Simulation summary

InWO$_{4}$ [No. 65], +2% uniaxial strain along [010]
functional: r²SCAN
average volume per atom: 12.3 Å³/atom

LiCs$_{2}$NF$_{6}$ [No. 225]
functional: PBEsol
m$_{e}$*: 1.81 m₀

Pb2MgMoO6 [C2/m]
functional: HSE06
absorption edge at α = 10 μm⁻¹: 3.304 eV
power reflection coefficient at 589 nm: 22.16 %
refractive index at 589 nm: 2.779
extinction coefficient κ (λ = 589 nm): 0.000
refractive index at 193 nm: 2.235
extinction coefficient κ (λ = 193 nm): 1.370

GaIn$_{6}$As$_{7}$ [No. 146]
functional: HSE06
average volume per atom: 27.6 Å³/atom

PbCs$_{2}$O$_{2}$ [No. 2]
functional: PET-OMAD-S (machine-learned potential)
average volume per atom: 27.9 Å³/atom

Ga$_{2}$RuZr$_{6}$ [No. 189]
functional: HSE06
calculated E$_{g}$: 0.00 eV

RhMn [No. 221], spins parallel
functional: AM05
total magnetic moment per atom: 2.02 Bohr magnetons per atom

Ag$_{3}$Pt [No. 221], at 4 GPa
functional: PBEsol
remark: doubtful: the k-mesh, or the interpolation on it, may be too coarse
average DOS within approximately ±0.2 eV of the Fermi level: 0.300 states/eV per atom
average v$_{F}$: 8.126 10⁵ m/s